First-principles data

r2SCAN with half a core hole run on amorphous oxide of In and Ga in the atomic ratio 1:1, random O atom, in the absence of defects (remark: such values missed their lab check; a learned potential made the glass) finished: scatter (1σ) of the centroid of the O K-edge absorption (over 32 sites) = 0.35 eV, centroid of the O K-edge absorption (over 528 to 548 eV, with 1 eV broadening, calibrated to ZnO's measured peak, mean over the 7 sites where it's bonded to 2 In and 1 Ga) = 538.84 eV, centroid of the O K-edge absorption (over 528 to 548 eV, with 1 eV broadening, calibrated to ZnO's measured peak, mean over the 6 sites where it's bonded to 2 In and 2 Ga) = 539.00 eV, centroid of the O K-edge absorption (over 528 to 548 eV, with 1 eV broadening, calibrated to ZnO's measured peak, mean over the 3 sites where it's bonded to 3 In) = 538.37 eV, centroid of the O K-edge absorption (over 528 to 548 eV, with 1 eV broadening, calibrated to ZnO's measured peak, mean over the 5 sites where it's bonded to 3 In and 1 Ga) = 538.60 eV, centroid of the O K-edge absorption (over 528 to 548 eV, with 1 eV broadening, calibrated to ZnO's measured peak, mean over the 8 sites where it's bonded to 1 In and 2 Ga) = 539.16 eV